Compound & Space group & Case & Method & Remark & Result \\
\hline
the gas-phase protolysis Ga(C2H5)(CH3O)2 + CH3OH → Ga(CH3O)3 + C2H6 & - & - & ωB97M-V//ωB97X-D3(BJ) & - & Eckart tunneling factor at the highest transition state (100 °C) 5.1; Eckart tunneling factor at the highest transition state (200 °C) 2.5; Eckart tunneling factor at the highest transition state (300 °C) 1.8; Eckart tunneling factor at the highest transition state (400 °C) 1.5 \\
Pd_Mo in the outermost atomic layer of Mo(100) & - & - & rev-vdW-DF2 & - & height of Pd above the clean surface's top atoms 0.04 Å; displacement of Pd from the lattice site 0.22 Å; distance from Pd to the nearest Mo 2.71 Å; Bader charge of Pd -0.69 e; largest displacement of a host atom 0.25 Å \\
wurtzite AlN & P63mc & Os on Al's site, net spin 2 μB at charge +3 and 1 μB at charge +2 & HISS & - & mass-weighted displacement ΔQ between the charge states (+3/+2) 1.91 amu^½ Å; largest displacement of an atom between the charge states (+3/+2) 0.11 Å \\
(In + Sb)-doped rutile TiO$_2$ (16-f.u. cell, Ti sites substituted with 1 In and 1 Sb) & - & lowest-energy configuration found, relaxed to zero stress, space group Cm, parent rutile axes with a ≤ b & PBEsol & the same calculation in r2SCAN+rVV10 missed its lab check; the rutile cell can't hold a distortion that may lower it; functionals disagree on whether it's polar; the cell is polar, so this may be a frozen ferroelectric's response; undoped rutile TiO2 comes out much too soft & soft-mode frequency along a 20 cm-1; soft-mode frequency along b 20 cm-1; soft-mode frequency along c 48 cm-1; soft-mode share of the ionic permittivity along a 0.82; soft-mode share of the ionic permittivity along b 0.82; soft-mode share of the ionic permittivity along c 0.37 \\
bare Au(111) & - & ordered monolayer of the sulfonic acid C10H5F17O3S (R-SO3H → RSO3* + ½ H2, R = 1H,1H,2H,2H-perfluorodecyl), 3.43 molecules per nm², 1 per cell & BEEF-vdW on rev-vdW-DF2 geometries & not checked against measurements; without the herringbone reconstruction & reaction energy per molecule (from the uncoated surface and the gas, negative if favourable) -0.79 eV; work function of the uncoated surface 5.37 eV \\
[Ce(CH$_4$N$_2$O)(H$_2$O)$_7$]³⁺ dissolved in water & - & dodecahedral, doublet, ligand bound by 1 carbonyl O; ligand, in any protonation state: urea & B3LYP-D4/C-PCM with 12 explicit outer waters & - & mean bond length from Ce to the ligand's carbonyl O 2.473 Å; mean bond length from Ce to water 2.580 Å; number of hydrogen bonds donated to the outer waters 12; number of hydrogen bonds accepted from the outer waters 3 \\
WC & P$\bar{6}$m2, #187 & structure type WC, compressive load ∥ [2$\bar{1}$$\bar{1}$0], other σ$_{ij}$ = 0 & r2SCAN & the structure may change to another form before the highest stress; past the first instability in r2SCAN & true compressive stress (at 22% compressive strain) 217.9 GPa; true compressive stress (at 23% compressive strain) 218.7 GPa; true compressive stress (at 24% compressive strain) 223.0 GPa; true compressive stress (at 26% compressive strain) 248.0 GPa; true compressive stress (at 28% compressive strain) 286.4 GPa; true compressive stress (at 30% compressive strain) 329.7 GPa \\
GaAl$_3$P$_4$ & P$\bar{4}$3m, #215 & Ga-site Nb (NbGa), atomically ordered alloy & DD-RSH-CAM & - & distance from the Nb atom to its nearest neighbour, P (charge -1) 2.47 Å; displacement of the Nb atom from the lattice site (charge -1) 0.07 Å \\
unterminated rutile TiO$_2$(110) & - & recoil ejection of O from the surface, outward normal impulse on an outermost oxygen atom bound to the surface via 2 titanium neighbors, 1.15 nm² simulation cell at 0 K & r2SCAN & - & mean length of its O-Ti bonds to the surface (before the kick) 1.83 Å; Bader charge of the kicked O (before the kick) -1.00 e; mean Bader charge of the Ti bonded to it (before the kick) 2.25 e \\
Ni & Fm$\bar{3}$m, #225 & ledge along [011] on the (100)-oriented surface, vicinal model: unreconstructed (11 $\bar{1}$ 1), single-height steps, terrace width = 13.5 Å & r²SCAN+rVV10 on rescaled PBEsol geometries & such dipoles came out smaller than the few measured ones & step dipole moment per period (positive if it lowers the work function) 0.137 D \\
amorphous gallium zinc oxide with an atomic Ga:Zn ratio of 1:2 & - & Zn atom (bonded to 4 O; 3.38 Å from the defect) at an O vacancy (charge 0; the missing O was bonded to 1 Ga and 3 Zn; nearest metals Ga at 1.4 Å, Zn at 1.6 Å, Zn at 2.2 Å, Zn at 2.3 Å and Zn at 3.2 Å) & HSE06 on r²SCAN geometries & such values missed their lab check; a learned potential made the glass & quadrupole coupling C_Q of ⁶⁷Zn 9.0 MHz \\
amorphous indium gallium oxide with an atomic In:Ga ratio of 3:1 & - & O atom (bonded to 4 In; 3.28 Å from the defect) at an O vacancy holding one H (charge +1; as H on metal; the missing O was bonded to 3 In and 1 Ga; nearest metals In at 2.0 Å, In at 2.1 Å, Ga at 2.1 Å, In at 2.7 Å and Ga at 3.7 Å) & r2SCAN & not checked against measurements; a learned potential made the glass; without the cell's charged background, about 0.2 eV higher per unit of positive charge; with the core hole its sign may differ & initial-state O 1s binding-energy shift (relative to its element's mean in the defect-free film) 0.21 eV; initial-state O 1s binding-energy shift (relative to the same atom without the defect) 0.07 eV \\
bilayer of SnSSe (S-Sn-Se from the bottom) in AbC AbC stacking & - & stacking order: bottom → top, anions: uppercase & rev-vdW-DF2 & not checked against measurements & electrostatic potential step (vacuum above minus below) 515.3 mV; interlayer shear mode of rigid layers 20.0 cm-1; interlayer breathing mode of rigid layers 28.7 cm-1 \\
(Nd, Al) co-substituted perovskite SrTiO$_3$ (3 Nd on Sr sites and 3 Al on Ti sites per 8 formula units) & - & one quasirandom arrangement, vanishing stress tensor, sp. gr. P1 & r²SCAN+rVV10 & not checked against measurements; 4f levels left out & calculated band gap 2.38 eV \\
SiC & P63mc & wurtzite structure, in shear on (0001) along [2-1-10], other stresses relaxed & HSE06 on r²SCAN geometries & on a coarse k-mesh that may miss the band edges & band gap (at r2SCAN's highest stress) 1.30 eV \\
theta-Al2O3 & C2/m & Ga on Al's site next to a vacancy of O, charge +1, spin 1/2, on the Al site with 4 O at a mean 1.77 Å and the O site with 3 Al at a mean 1.83 Å, about Cs symmetry, nucleus: O with 1 Ga at 1.87 Å and 3 Al at 1.92 to 1.97 Å, 1.87 Å from the atom with the most spin & PBEsol on HSE06 geometries & this charge is never the stable one & isotropic ¹⁷O hyperfine coupling a -19.2 MHz; axial ¹⁷O hyperfine coupling b (A∥ = a + 2b) -6.51 MHz; quadrupole coupling eQVzz/h of ¹⁷O -2.87 MHz; net spin on the atom (in its Voronoi cell) 0.038 electrons \\
unfunctionalized (10$\bar{1}$0) face of ZnO in the wurtzite structure & - & F atom (in FN; bonded to N) of reacted NF3 (split into FN (on O) and 2 × F (on Zn)), areal coverage of 0.75 per square nanometer & r²SCAN on r²SCAN+rVV10 geometries & other products may be lower & Bader charge of F (ground state) -0.32 e \\
amorphous In-Ga oxide (In:Ga = 1:5) & - & O atom (bonded to 2 In and 1 Ga; 3.83 Å from the defect) at an O vacancy (charge +2; the missing O was bonded to 1 In and 2 Ga; nearest metals Ga at 2.2 Å, Ga at 2.4 Å, Ga at 2.8 Å, Ga at 2.8 Å and In at 2.9 Å) & HSE06 on r²SCAN geometries & such values missed their lab check; a learned potential made the glass & quadrupole coupling C_Q of ¹⁷O 5.43 MHz \\
borosilicate glass with four B to 15 Si (modelled as Si30B8O72) & - & one N2 molecule, at one cell's lowest site, centred 3.4 Å from the nearest atom of the undisturbed glass, closest contact N to O 3.21 Å & r²SCAN on r²SCAN+rVV10 geometries & not checked against measurements; the glass is a bond-switching model & solution energy (from the free gas, negative if bound) -0.08 eV \\
TaN & P$\bar{6}$2m, #189 & Os diffusion by exchange with a vacancy, substitutional on the Ta site, paired with a Ta vacancy, chemical potentials limited by the elemental phases or spontaneous vacancy formation, competing compounds neglected & RPBE on r²SCAN geometries & the same calculation in r2SCAN missed its lab check; may not be converged with the cell's size; diffusion in real samples may be far faster & activation energy of diffusion with equilibrium vacancies (Ta-rich) 5.19 eV; activation energy of diffusion with equilibrium vacancies (N-rich) 3.22 eV \\
diamond (C) & - & substitutional As complexed with the C self-interstitial ($\mathrm{As_{C}}$–$\mathrm{C_{i}}$), charge 0, spin 1/2, about Cs symmetry, nucleus: C with 4 C at 1.38 to 1.55 Å, 1.38 Å from the atom with the most spin & r²SCAN on HSE06 geometries & its atoms moved far from the named sites; in a test radical the isotropic part was over 25% off the all-electron value & isotropic ¹³C hyperfine coupling a -24.5 MHz; axial ¹³C hyperfine coupling b (A∥ = a + 2b) -1.68 MHz \\
ferroelectric orthorhombic Hf$_{0.5}$Zr$_{0.5}$O$_2$ (space group Pca21) with 1.56% of the anion sites occupied by S & - & zero stress, single Hf$_{16}$Zr$_{16}$O$_{63}$S SQS, single domain, axis 1 ∥ long axis, axis 3 ∥ P (fluorite reference) & r²SCAN+rVV10 & not checked against measurements & elastic constant C44 89 GPa; elastic constant C55 94 GPa; elastic constant C66 130 GPa \\
amorphous gallium zinc oxide with an atomic Ga:Zn ratio of 5:1 & - & O atom (neighbours Ga at 1.83 Å (which has 5 O), Ga at 1.90 Å (4 O), Zn at 1.99 Å (4 O); 1.79 Å from the defect) at an O vacancy with one H 3.9 Å away (charge -1; as H on metal; the missing O was bonded to 2 Ga and 2 Zn; the metals nearest to the vacant site are Ga at 1.4 Å, Ga at 1.7 Å, Ga at 2.1 Å, Ga at 3.0 Å and Ga at 3.6 Å) & LAK ΔSCF on r²SCAN geometries & not checked against measurements; a learned potential made the glass; metals trap two of the electrons; without the cell's charged background, about 0.2 eV higher per unit of positive charge & core-level O 1s binding-energy shift (relative to its element's mean in the defect-free film) -1.19 eV \\
uncoated rutile-phase GeO$_2$(110) & - & ordered monolayer of the phosphonic acid C10H6F17O3P (R-PO(OH)2 → RPO3H* + H*, R = 1H,1H,2H,2H-perfluorodecyl, H* on a surface anion) & rev-vdW-DF2 & not checked against measurements; sensitive to the slab's thickness; a small difference, which magnifies errors; at one density or more, a proton has passed between the heads, so the equation gives their average form & reaction energy per added molecule (on going from 2.80 to 3.74 per nm², negative if favourable) -1.8 eV \\